First-principles data

| formula | symmetry | method | position of the reflectivity dip [nm] | minimum reflectance of the dip [%] |
|---|---|---|---|---|
| TaSiSe | P4/nmm | r2SCAN+rVV10 | 540 | 35 |
| InTiTe2 | P-3m1 | r2SCAN+rVV10 | 560 | 36 |
| BaCuGa6 | P4/mmm | r2SCAN | 630 | 56 |
| Ca2AgAu3Ge4 | P-4m2 | r2SCAN | 490 | 38 |
| YbHgSn | P63mc | r2SCAN | 730 | 47 |
| Heusler Fe2TiSn | Fm-3m | r2SCAN | 560 | 43 |
| ErSi | Pnma | r2SCAN | 600 | 41 |
| Ti2CSe | R3m | r2SCAN | 520 | 39 |